Sc4CO3 (Pm-3m); r2SCAN; absorptive part of the interband relative permittivity at 0.5 eV: 28; absorptive part of the interband relative permittivity at 0.75 eV: 20; absorptive part of the interband relative permittivity at 1 eV: 5.2; absorptive part of the interband relative permittivity at 1.25 eV: 3.6; absorptive part of the interband relative permittivity at 1.5 eV: 4.0; absorptive part of the interband relative permittivity at 2 eV: 1.8